First-principles data

We ran r2SCAN on CoAlO3 [R-3, #148] (temperature: 300, grain: 20) and found that its phonon thermal conductivity along the c axis at 300 K from r2SCAN Boltzmann transport calculations is 41.82 W/m-K.
We ran r2SCAN on AlWO4 [C2/m, #12] (temperature: 300) and found that its phonon thermal conductivity along the c axis at 300 K from r2SCAN Boltzmann transport calculations is 27.73 W/m-K.
When Ag2MgGeTe4 [Pmn21, #31] (temperature: 300) is calculated with r2SCAN, the phonon thermal conductivity along the c axis at 300 K from r2SCAN Boltzmann transport calculations is 0.89 W/m-K.
We ran r²SCAN+rVV10 on ZnSiS3 [C2221] (temperature: 300) and found that its phonon thermal conductivity along the c axis at 300 K from r2SCAN Boltzmann transport calculations is 11.63 W/m-K.
When CuHgZnInTe4 [I-4, #82] (temperature: 300) is calculated with r2SCAN, the phonon thermal conductivity along the c axis at 300 K from r2SCAN Boltzmann transport calculations is 2.24 W/m-K.
When Zn2SiO4 [I-42d, #122] (temperature: 300) is calculated with r2SCAN, the phonon thermal conductivity along the c axis at 300 K from r2SCAN Boltzmann transport calculations is 11.02 W/m-K.
When Cs2Si2Te2Se3 [P213, #198] (temperature: 300) is calculated with r²SCAN+rVV10, the phonon thermal conductivity along the c axis at 300 K from r2SCAN Boltzmann transport calculations is 0.19 W/m-K.
When CsCu2VTe4 [C2, #5] (temperature: 300) is calculated with r²SCAN+rVV10, the phonon thermal conductivity along the c axis at 300 K from r2SCAN Boltzmann transport calculations is 0.64 W/m-K.
When MgGa2GeN4 [Cmc21, #36] (temperature: 300) is calculated with r²SCAN+rVV10, the phonon thermal conductivity along the c axis at 300 K from r2SCAN Boltzmann transport calculations is 99.73 W/m-K.
When AlC2P [I-42d, #122] (temperature: 300, grain: 20) is calculated with r2SCAN, the phonon thermal conductivity along the c axis at 300 K from r2SCAN Boltzmann transport calculations is 225.62 W/m-K.
When ScSbO4 [Cmmm, #65] (temperature: 300) is calculated with r2SCAN, the phonon thermal conductivity along the c axis at 300 K from r2SCAN Boltzmann transport calculations is 52.30 W/m-K and the r2SCAN lattice thermal conductivity to linear CTE ratio κ_L/α at 300 K is 8.41 MW/m.
When NaGaGeSi2As2 [R3m, #160] (temperature: 300) is calculated with r²SCAN+rVV10, the phonon thermal conductivity along the c axis at 300 K from r2SCAN Boltzmann transport calculations is 1.81 W/m-K.
We ran r2SCAN on ZnGa3ON3 [P3m1, #156] (temperature: 300, grain: 20) and found that its phonon thermal conductivity along the c axis at 300 K from r2SCAN Boltzmann transport calculations is 59.92 W/m-K.
When CsRbPbSi [I41/a, #88] (temperature: 300) is calculated with r2SCAN, the phonon thermal conductivity along the c axis at 300 K from r2SCAN Boltzmann transport calculations is 0.23 W/m-K.
As measured, LiCaAlF6 (P-31c) has a thermal conductivity of 5.1 W/(m K) (single crystal, along c). When LiCaAlF6 [P-31c, #163] (temperature: 300) is calculated with r2SCAN, the phonon thermal conductivity along the c axis at 300 K from r2SCAN Boltzmann transport calculations is 4.88 W/m-K.
When La6AgIn3Te14 [P3, #143] (temperature: 300) is calculated with r2SCAN, the phonon thermal conductivity along the c axis at 300 K from r2SCAN Boltzmann transport calculations is 0.45 W/m-K.
We ran r2SCAN on Ca2Ge [Fm-3m, #225] (temperature: 300) and found that its phonon thermal conductivity along the c axis at 300 K from r2SCAN Boltzmann transport calculations is 6.50 W/m-K.
When YNb3O6 [P-62m, #189] (temperature: 300) is calculated with r2SCAN, the phonon thermal conductivity along the c axis at 300 K from r2SCAN Boltzmann transport calculations is 16.17 W/m-K.
When Ag3Cd3Ga11Te20 [R3, #146] (temperature: 300) is calculated with r²SCAN+rVV10, the phonon thermal conductivity along the c axis at 300 K from r2SCAN Boltzmann transport calculations is 0.42 W/m-K.
When BaWSiN4 [P63, #173] (temperature: 300) is calculated with r2SCAN, the phonon thermal conductivity along the c axis at 300 K from r2SCAN Boltzmann transport calculations is 2.90 W/m-K.
When Cu2BeSiSe4 [I-42m, #121] (temperature: 300) is calculated with r2SCAN, the phonon thermal conductivity along the c axis at 300 K from r2SCAN Boltzmann transport calculations is 6.58 W/m-K.
We ran r2SCAN on PtSnO4 [C2/m, #12] (temperature: 300) and found that its phonon thermal conductivity along the c axis at 300 K from r2SCAN Boltzmann transport calculations is 21.23 W/m-K.
We ran r2SCAN on stalderite (TlCuZn2As2S6) (temperature: 300) and found that its phonon thermal conductivity along the c axis at 300 K from r2SCAN Boltzmann transport calculations is 0.58 W/m-K.
We ran r2SCAN on Y2Sc2Te3Se2S2 [P-1, #2] (temperature: 300) and found that its phonon thermal conductivity along the c axis at 300 K from r2SCAN Boltzmann transport calculations is 1.12 W/m-K.
We ran r2SCAN on AlSiCN [R3m, #160] (temperature: 300, grain: 2) and found that its phonon thermal conductivity along the c axis at 300 K from r2SCAN Boltzmann transport calculations is 220.37 W/m-K.
When Te7S2 [C2] (temperature: 300) is calculated with r²SCAN+rVV10, the phonon thermal conductivity along the c axis at 300 K from r2SCAN Boltzmann transport calculations is 1.46 W/m-K.
When Al2CS [P-3m1, #164] (temperature: 300) is calculated with r²SCAN+rVV10, the phonon thermal conductivity along the c axis at 300 K from r2SCAN Boltzmann transport calculations is 3.79 W/m-K.
When GaN (wurtzite, P63mc) is measured, the thermal conductivity is 225 W/(m K) (along c, low defect density, natural isotopes). We ran r2SCAN on 4H-GaN (temperature: 300) and found that its phonon thermal conductivity along the c axis at 300 K from r2SCAN Boltzmann transport calculations is 162.67 W/m-K.
We ran r2SCAN on BaMg4SnBi2 [R-3m, #166] (temperature: 300) and found that its phonon thermal conductivity along the c axis at 300 K from r2SCAN Boltzmann transport calculations is 3.80 W/m-K.
When Li2CuTaTe4 [P-42m] (temperature: 300) is calculated with r2SCAN, the phonon thermal conductivity along the c axis at 300 K from r2SCAN Boltzmann transport calculations is 5.11 W/m-K.
We ran r²SCAN+rVV10 on Cs3RbPb2Ge2 [C2, #5] (temperature: 300) and found that its phonon thermal conductivity along the c axis at 300 K from r2SCAN Boltzmann transport calculations is 0.18 W/m-K.
When Ta2Fe3AlSb [R3m, #160] (temperature: 300) is calculated with r2SCAN, the phonon thermal conductivity along the c axis at 300 K from r2SCAN Boltzmann transport calculations is 12.86 W/m-K.